Computed values

monoclinic zirconia, Mg<sub>Zr</sub>–Mg<sub>Zr</sub>, net charge -2 e | r²SCAN | Bader charge on a single Zr atom at 4.4 Å from the defect centre 2.65 e